Zn$_2$Tl$_5$F$_{13}$ in #65
functional: PET-OMat, harmonic, on a structure that the potential relaxed and DFT didn't
minimum optical mode frequency at Γ from a machine-learning force field (MLFF, imaginary modes negative): 24 cm⁻¹
MLIP highest zone-center phonon frequency without the non-analytical correction: 411 cm⁻¹
lowest vibrational wavenumber among modes that double the unit cell (machine-learned force field, negative when imaginary): 10 cm⁻¹
MLIP maximum phonon frequency: 453 cm⁻¹

Al$_2$MgSe$_4$ in #166
functional: HSEsol
computed E$_g$: 2.07 eV